Computed values

| crystal | symmetry | case | method | remark | result |
|---|---|---|---|---|---|
| aqueous oxidation of the Si-Si bond of SiF-Si at a corner of a ten-atom cage cut from silicon and capped with H, as on a (111) face (a cluster model of silicon) by HO2⁻ | - | 3 additional explicit water molecules, 1 M etchant, stepwise oxidation | ωB97M-V/SMD//B3LYP-D4 | this method missed its lab check | Gibbs energy barrier at 25 °C (largest rise from the reactants or any minimum reached first, even off the path) 63.5 kJ/mol; log10 of the Eyring rate per bond in s⁻¹ (25 °C, 1 mol/L of etchant) 1.7; log10 of the second-order Eyring rate constant per bond in L mol⁻¹ s⁻¹ (25 °C, dilute limit) 4.4 |
| R3m InGaZnO₄ with 25% of the In atoms replaced by Si (3.1×10²¹ cm⁻³) | - | periodically doped crystal, Ga and Zn segregated by layer, neutral dopants, cell held at the pristine r2SCAN size and shape, no spin-orbit interaction | r2SCAN | the same calculation in HSE06 missed its lab check | Fermi level above the valence band edge 3.379 eV; rise of the absorption edge 1.635 eV; optical effective mass of the electrons 0.719 m_e; unscreened plasma energy 2.43 eV |
| reactant complex of the gas-phase oxidative addition Rh(acac)(cod) + HCl → RhH(acac)(cod)Cl | - | singlet; acac: acetylacetonate, cod: 1,5-cyclooctadiene | PBE0-D3(BJ)//ωB97X-D3(BJ) | not checked against measurements | enthalpy at 298 K relative to the separated reactants -33.5 kJ/mol |
| electron-induced loss of a singly charged oxygen cation from gas-phase HO₂ leaving neutral OH and 2 free electrons | - | parent molecule: hydroperoxyl radical | r2SCAN-D4//ωB97X-D3(BJ) | not checked against measurements | thermochemical threshold energy at 0 K 16.64 eV |
| gaseous BiF3 | - | name: bismuth trifluoride | binary-encounter-Bethe (BEB) theory on Hartree-Fock orbitals with an ωB97M-V threshold | not checked against measurements | total electron-impact ionization cross section at 15 eV 0.136 Å²; total electron-impact ionization cross section at 20 eV 0.911 Å²; total electron-impact ionization cross section at 30 eV 2.88 Å²; total electron-impact ionization cross section at 50 eV 4.97 Å²; total electron-impact ionization cross section at 70 eV 5.83 Å²; total electron-impact ionization cross section at 100 eV 6.18 Å² |
| electron-induced dipolar dissociation of gaseous Si₃Cl₈ into Cl⁻ and rearranged SiCl₃SiCl₂SiCl₂⁺ | - | parent molecule: octachlorotrisilane | B2GP-PLYP-D3(BJ)//ωB97X-D3(BJ) | not checked against measurements | thermochemical threshold energy at 0 K 7.93 eV |
| amorphous Al₂O₃ with 7.2 OH/nm² | - | tricarbonyl(trimethylenemethane)ruthenium adsorbed on a full inhibitor layer of (dimethylamino)trimethylsilane (bound by SiMe3(NMe2) + H* → SiC3H9* + C2H7N; 2.7 per nm²), less one molecule per cell,, lateral cell area 1.11 nm², under 10 Pa of gas | transition-state theory on r2SCAN+rVV10 | not checked against measurements; one patch of a glass that a learned potential made; the slab has a lower form; with estimated vibrations | log10 of the equilibrium fractional coverage by the intact molecule, ignoring reactions (250 °C) -7.3 |
| InGaZnO₄ quenched into the amorphous state at 270 K ps⁻¹ | - | O atom (bonded to 2 In and 1 Zn; 3.36 Å from the defect) at an O vacancy (charge +2; the missing O was bonded to 2 In and 1 Ga; nearest metals Ga at 2.1 Å, In at 2.4 Å, In at 2.8 Å, Ga at 3.5 Å and In at 3.8 Å) | r2SCAN | such values missed their lab check; a learned potential made the glass; includes a lasting rearrangement of the glass | quadrupole coupling C_Q of ¹⁷O 5.76 MHz; field-gradient asymmetry η 0.63 |
| clean W(110) | - | MoCl5 adsorbed on a full inhibitor layer of ethanol (bound by EtOH → C2H5O* + ½ H2; 6.7 per nm²), surface cell area 1.48 nm² | rev-vdW-DF2//r2SCAN+rVV10 | not checked against measurements; the adsorbed precursor is ionized, so this holds only at about one per cell | molecular adsorption energy (negative if bound) -1.69 eV |
| Mo(110)-(2×1) with 0.5 ML of O in threefold hollow sites | - | surface Mo atom (bonded to O, H and 10 Mo, and to N of the adsorbate; 1.1 Å below the adsorbate-free surface's top heavy atom) beside the adsorbed product of the step N2H4 → NHNH2* + H* (N2H4 dissociates at a bond to H), surface coverage 0.89 nm⁻² | PBEsol ΔSCF on r2SCAN+rVV10 geometries | the product may have lower forms | core-level Mo 3d5/2 binding energy (from the Fermi level, calibrated to one measured line) 228.18 eV; core-level Mo 3d5/2 binding-energy shift (relative to the substrate's own line) 0.28 eV |
| [VO(HO₂)(O₂)(H₂O)₂] (solvent: water) | - | pentagonal bipyramidal, singlet, ligand bound by 3 O and 1 OH, protonated at coordinated O; ligand, in any protonation state: peroxide | B3LYP-D4/C-PCM with 12 explicit outer waters | a species may have a lower form | mean bond length from V to the ligand's O 1.868 Å; mean bond length from V to the ligand's OH 2.023 Å; mean bond length from V to oxo 1.598 Å; mean bond length from V to water 2.231 Å; number of hydrogen bonds donated to the outer waters 5; number of hydrogen bonds accepted from the outer waters 4 |
| amorphous In-Ga-O with In:Ga = 1:5 | - | In atom (bonded to 5 O; 3.08 Å from the defect) at an O vacancy (charge 0; the missing O was bonded to 3 Ga; nearest metals Ga at 1.5 Å, Ga at 1.6 Å, Ga at 2.3 Å, In at 3.1 Å and Ga at 3.4 Å) | HSE06 on r2SCAN geometries | such values missed their lab check, which had only other elements; a learned potential made the glass | quadrupole coupling C_Q of ¹¹⁵In -201 MHz |
| β-Ga₂O₃ | C2/m, #12 | H–O defect pair (Hᵢ–Oᵢ), charge -1, atom: O with 1 H at 0.99 Å, 3 Ga at 1.90 to 2.14 Å and 4 O at 2.29 to 2.39 Å, part of the defect | r2SCAN | - | Bader charge of O (ground state) -1.37 e |
| aqueous Si-N scission with HF₂⁻ as the etching species (Si(NH₂)₃-N(CH₃)SiH₃ cluster for SiCN) | - | associative pathway, 3 additional explicit waters, etchant concentration 1 mol/L | ωB97M-V/SMD//B3LYP-D4 | this method missed its lab check; probably overstates the barrier, as another protonated group would leave first; ωB97M-V's Si-N barriers are far below those from measured etch rates | Gibbs energy barrier at 25 °C (largest rise from the reactants or any minimum reached first) 62.5 kJ/mol; log10 of the Eyring rate per bond in s⁻¹ (25 °C, 1 mol/L of etchant) 1.8; log10 of the second-order Eyring rate constant per bond in L mol⁻¹ s⁻¹ (25 °C, dilute limit) 5.2 |
| RuO4 adsorbed on amorphous SiO2 with 4.1 OH per nm² | - | coverage 0.69 per nm², intact | r2SCAN+rVV10 | one small patch, and a learned potential made the glass; the surface is metastable, as it has a lower form | net Bader charge on the adsorbate -0.02 e; vacuum level shift on adsorption -0.03 eV |
| gas-phase reaction Sn(NH2)4 → Sn(NH2)3 + NH2 | - | - | ωB97M(2)//PBE0-D3(BJ) | not checked against measurements | bond dissociation enthalpy at 298 K 314.6 kJ/mol |
| the Zr adatom on Al/Zr-terminated CrB-type ZrAl(111) | - | ideal cut, lowest-energy termination | RPBE | not checked against measurements; uses lower magnetic states in which it wasn't relaxed | effective formation energy (against the bulk, stoichiometric crystal at 300 °C) 1.11 eV |
| CdTe | F-43m, #216 | 1/2[1-10](110) slip | PBEsol on r2SCAN geometries | not checked against measurements | unstable stacking fault energy (also relaxed sideways) 482 mJ/m² |
| distorted cubic TaN(100) without adsorbates | - | surface Ta atom (bonded to H and 5 N; 0.6 Å below the adsorbate-free surface's top heavy atom; one of 2 alike) beside intact adsorbed SiH4, surface coverage 0.65 nm⁻² | r2SCAN ΔSCF on r2SCAN+rVV10 geometries | its lab check passed, but had no case like this; the thin slab distorts; the surface is metastable, as it has a lower form; the slab is probably too thin, so it may be 0.4 eV off; at best metastable, as a reacted form is lower | core-level Ta 4f7/2 binding-energy shift (relative to the substrate's own line) -0.22 eV; initial-state part of the Ta 4f7/2 shift (relative to the substrate's own line) -0.34 eV; final-state (screening) part of the Ta 4f7/2 shift (relative to the substrate's own line) 0.12 eV |
| gas-phase reaction CoCp(CO)(CNMe) → CoCp(CO) + CNMe | - | CNMe: methyl isocyanide | PBE0-D3(BJ) | this method missed its lab check | bond dissociation enthalpy at 298 K 132.6 kJ/mol; reaction entropy at 298 K and 1 bar 151 J/(mol K) |
| gas-phase dissociative electron attachment e⁻ + Si(iPr)Cl3 → SiCl3⁻ + iPr | - | - | r2SCAN-D4//ωB97X-D3(BJ) | not checked against measurements | thermochemical threshold energy at 0 K 0.64 eV |
| hydroxyl-covered hexagonal La₂O₃(0001) (OH coverage 10.0 nm⁻²) | - | inhibitor layer of butanethiol (bound by BuSH + OH* → C4H9S* + H2O), surface cell area 1.20 nm² | rev-vdW-DF2//r2SCAN+rVV10 | r2SCAN+rVV10 missed its lab check on layers' densities and losses; the slab has a lower form | reaction energy per added molecule (from 0 to 0.8 per nm²) -0.37 eV; reaction energy per added molecule (from 0.8 to 1.7 per nm²) -0.18 eV; reaction energy per added molecule (from 1.7 to 2.5 per nm²) -0.11 eV; reaction energy per added molecule (from 2.5 to 3.3 per nm²) -0.14 eV; reaction energy per added molecule (from 3.3 to 4.2 per nm²) 0.04 eV; reaction energy per added molecule (from 4.2 to 5 per nm²) 0.07 eV |
| HF-mediated Si–N bond breaking with H₃O⁺ participation in the SiF₃-N(SiH₃)₂ cluster model of SiN_x in aqueous media | - | 3 extra explicit H2O, [preassociated etchant] = 1 M, associative alternative to the lowest-energy path found | ωB97M-V/SMD//B3LYP-D4 | this method missed its lab check; ωB97M-V's Si-N barriers are far below those from measured etch rates | Gibbs energy barrier at 25 °C (largest rise from the reactants or any minimum reached first) 44.9 kJ/mol |
| V_O near the a-HfO₂/a-In₃GaZn₂O₈ interface | - | 0.0 Å into the amorphous HfO2 from interface 2, total charge +1, reaction: H in the O vacancy → the vacancy + H on a nearby anion | r2SCAN | one path at one site in one model; the reactants have a lower arrangement; the products have a lower arrangement; only H's modes are counted; not checked against measurements | zero-point correction to the forward barrier (with hydrogen) -0.056 eV; zero-point correction to the forward barrier (with deuterium) -0.039 eV; zero-point correction to the reverse barrier (with hydrogen) -0.147 eV; zero-point correction to the reverse barrier (with deuterium) -0.104 eV; zero-point correction to the reaction energy (with hydrogen) 0.092 eV; zero-point correction to the reaction energy (with deuterium) 0.065 eV |